Calculated properties

* Fe₆ZnSn in P2/m, No. 10: WC N(E) within ~0.2 eV of E_F 0.719 states/eV per atom, spin polarization near the Fermi level -30.95 %, largest local magnetic moment (spin contribution) 2.624 μ_B
* MnFePtCo in Pmmm, +0.5% biaxial strain in the (100) plane: PET-OMat-S (machine-learned potential) volume 12 Å³ per atom
* MnHg₂Te₃ in Cm, No. 8, [010], [001] shear strain component = +3%: PET-OMat-S (machine-learned potential) strain energy E_s 1.140 meV/atom, shear stress component 0.344 GPa
* SbO₂ in P4₂/mnm, No. 136: MS2 (remark: doubtful: it includes the strain energy of another functional's geometry) total energy with respect to the C2/c structure 227.9 meV/atom
* SnGeSiTe₆ in Cc, No. 9: SCAN (remark: doubtful: it includes the strain energy of another functional's geometry) enthalpy of formation 0.0 eV per atom
* ordered Na₂S₀.₅Se₀.₅ in P4/mmm, No. 123: PET-MAD-S 1.6 (machine-learned potential) lowest zone-center optical phonon frequency (negative if imaginary) 118.7 1/cm
* Al₂ScN₃ in P3m1, No. 156, uniaxially strained by +4.5% along [11̄00]: DFT (r2SCAN) (remark: without LO-TO splitting) highest optical phonon frequency at Γ 816 1/cm
* BaSnZr₂O₆ in P4/mmm, No. 123: B3LYP calculated band gap 4.6 eV